Computed values

With r²SCAN+rVV10, we obtain for indium- and gadolinium-codoped wurtzite AlN, with 16.7% and 16.7% of cation sites occupied, respectively (stress-free, one quasi-random Al32In8Gd8N48 cell, single domain) (remark: this method missed its lab check) a piezoelectric constant d33 of 8.4 pm/V, a piezoelectric constant d31 of -3.8 pm/V, a piezoelectric constant d15 of -5.4 pm/V and a piezoelectric constant d33,f of a clamped film (along c) of 5.38 pm/V. Calculations on an O vacancy with added H near the interface of orthorhombic Hf0.5Zr0.5O2(100) on amorphous SiO2 (0.3 Å into the orthorhombic Hf0.5Zr0.5O2 from interface 1) with HSE06 (remark: one site in one model; this method missed its lab check) yield an isotropic Zr-91 hyperfine coupling of the atom with the most spin (charge state 0) of 94.9 MHz. With rev-vdW-DF2, we obtain for the reaction AlH3I* → AlH2I* + H* on Cu(111) (remark: this method puts whole depositions too far uphill; a bond is so stretched that an adsorbate may be little more than its pieces) a reaction energy (each species adsorbed separately) of -0.23 eV. Calculations on CCHCHC(C)CHC* dissociation into CCHCHCCHC* and C* on Rh(111) with r²SCAN+rVV10//rev-vdW-DF2 (remark: not checked against measurements; the slab's lower magnetic state isn't used) yield a reaction energy (each species adsorbed separately) of -0.02 eV. Calculations on a PKA on the Ge sublattice of cubic SiGe [F$\bar{4}$3m] (bonded to 4 Si, 144-atom cell at 0 K, kicked along [1 0.08 0.09], 55° from pointing at a bonded neighbour, on a line that passes 1.4 Å from the Si atom 4.4 Å ahead, one trajectory after a recoil of 20.6 eV) with RPBE on r²SCAN geometries (remark: not checked against measurements) yield an energy stored in the relaxed damage of 5.50 eV. Calculations on tetragonal SrOs$_{2}$P$_{2}$ [I4/mmm] (r2SCAN structure) with r²SCAN + Boltzmann transport with a constant mean free path (remark: this method missed its lab check) yield an ordinary weak-field Hall coefficient at 295 K (negative if electron-like) (field along a) of 3.71 ×10⁻¹⁰ m³/C, an ordinary weak-field Hall coefficient at 295 K (negative if electron-like) (field along c) of -1.99 ×10⁻¹⁰ m³/C and an ordinary weak-field Hall coefficient at 295 K (negative if electron-like) (averaged over directions) of 1.81 ×10⁻¹⁰ m³/C. Calculations on Si(CH$_{3}$)(OC(CH$_{3}$)(CHC(CH$_{3}$)(O))) on a (110)-oriented molybdenum surface with rev-vdW-DF2 yield a net Bader charge on the adsorbate of -1.61 e, a work function change on adsorption (one adsorbate per 1.12 nm²) of -0.87 eV and a highest harmonic wavenumber of the adsorbate of 3031 cm-1. With HSE06-D3(BJ)//r²SCAN+rVV10, we obtain for the etch step *Ga + *NH2 + HF(g) → *Ga-F + NH3(g) (HF turning NH2 into NH3) on GaN(0001) (0.75 ML NH$_{2}$ + 0.25 ML NH$_{3}$, occupying all Ga top sites) (1.05 nm² cell) (remark: not checked against measurements; includes a rearrangement after desorption; the polar slab has an unscreened field) a desorption energy of the gaseous product of -1.17 eV.